formula & case & method & remark & elastic stiffness constant C$_{44}$ [GPa] & elastic stiffness constant C$_{55}$ [GPa] & elastic stiffness constant C$_{66}$ [GPa] \\
\hline
Pca2₁ Hf$_{0.5}$Zr$_{0.5}$O$_{2}$ with 18.8% Ho on cation sites, compensated by vacancies on 4.69% of O sites & no applied stress, random alloy modelled by one Hf$_{13}$Zr$_{13}$Ho$_{6}$O$_{61}$ SQS, single-domain, axis convention: 1 the longest axis, 3 parallel to P on the fluorite-referenced branch & HSE06 hybrid DFT & not checked against measurements; the polar phase is strongly distorted; a more distorted form of the stress-free polar phase is lower & 56 & 65 & 77 \\
polar orthorhombic HfO$_{2}$ (space group Pca2_1) with 6.25% of the cations replaced by La and 3.12% of the anions replaced by H & no applied stress, random alloy modelled by one Hf$_{30}$La$_{2}$O$_{62}$H$_{2}$ SQS, single-domain, axis convention: 1 the longest axis, 3 parallel to P on the fluorite-referenced branch & DFT-LDA & not checked against measurements & 94 & 92 & 128 \\
polar orthorhombic (Pca21) Hf0.25Zr0.75O2 with Ti on 6.25% of the cation sites & stress-free, one quasi-random Zr23Hf7Ti2O64 cell, single domain, axis 1 the long one and 3 along the polarization as counted from fluorite & HSE06 hybrid DFT & not checked against measurements & 86 & 69 & 115 \\
cation-codoped polar orthorhombic Hf$_{0.5}$Zr$_{0.5}$O$_{2}$ containing Y (12.5% of cation sites) and Mo (6.25% of cation sites) & no applied stress, random alloy modelled by one Hf$_{13}$Zr$_{13}$Y$_{4}$Mo$_{2}$O$_{64}$ SQS, single-domain, axis convention: 1 the longest axis, 3 parallel to P on the fluorite-referenced branch & r2SCAN meta-GGA & not checked against measurements & 79 & 63 & 103 \\
cation-codoped polar orthorhombic ZrO$_{2}$ containing Sr (3.12% of cation sites) and Nb (6.25% of cation sites) & no applied stress, random alloy modelled by one Zr$_{29}$Nb$_{2}$SrO$_{64}$ SQS, single-domain, axis convention: 1 the longest axis, 3 parallel to P on the fluorite-referenced branch & r2SCAN meta-GGA & not checked against measurements & 82 & 78 & 115 \\
polar orthorhombic (Pca21) Hf0.75Zr0.25O2 with Ti on 3.12% of the cation sites & stress-free, one quasi-random Hf23Zr8TiO64 cell, single domain, axis 1 the long one and 3 along the polarization as counted from fluorite & r2SCAN meta-GGA & not checked against measurements & 92 & 85 & 130 \\
polar orthorhombic (Pca21) Hf0.5Zr0.5O2 with Al on 6.25% of the cation sites and F on 3.12% of the anion sites & stress-free, one quasi-random Hf15Zr15Al2O62F2 cell, single domain, axis 1 the long one and 3 along the polarization as counted from fluorite & DFT (PBEsol) & not checked against measurements & 80 & 75 & 110 \\
Pca2₁ HfO$_{2}$:C (1.56% anion-site substitution, 1.56% of O sites vacant for charge compensation) & at zero stress, Hf$_{32}$CO$_{62}$ supercell without domain walls, tensor axes: 1 long axis, 3 along P (P = 0 in fluorite) & r²SCAN+rVV10 & not checked against measurements & 91 & 88 & 124 \\
polar orthorhombic (Pca21) Hf0.5Zr0.5O2 with Sr on 3.12% of the cation sites, compensating vacancies on 1.56% of the O sites and uncompensated vacancies on 1.56% of the O sites & stress-free, one quasi-random Zr16Hf15SrO62 cell, single domain, axis 1 the long one and 3 along the polarization as counted from fluorite & r2SCAN meta-GGA & not checked against measurements & 82 & 75 & 113 \\
cation-codoped polar orthorhombic Hf$_{0.5}$Zr$_{0.5}$O$_{2}$ containing Al (12.5% of cation sites) and Mo (6.25% of cation sites) & no applied stress, random alloy modelled by one Hf$_{13}$Zr$_{13}$Al$_{4}$Mo$_{2}$O$_{64}$ SQS, single-domain, axis convention: 1 the longest axis, 3 parallel to P on the fluorite-referenced branch & r2SCAN meta-GGA & not checked against measurements & 64 & 27 & 77 \\
Pca2₁ ZrO$_{2}$ with 3.12% Zn on cation sites, compensated by vacancies on 1.56% of O sites & (001) layer strained biaxially by +2%, random alloy modelled by a single Zr$_{31}$ZnO$_{63}$ SQS, no domain walls, long axis as 1 and polarization direction as 3, fluorite taken as the nonpolar reference & r²SCAN+rVV10 & not checked against measurements & 74 & 62 & 91 \\
HfO$_{2}$ (polar orthorhombic, Pca2_1) with Sr on 3.12% of cation sites and O-site vacancies of which 1.56% of O sites are compensating and 3.12% uncompensated & no applied stress, random alloy modelled by one Hf$_{31}$SrO$_{61}$ SQS, single-domain, axis convention: 1 the longest axis, 3 parallel to P on the fluorite-referenced branch & DFT-LDA & not checked against measurements & 89 & 89 & 125 \\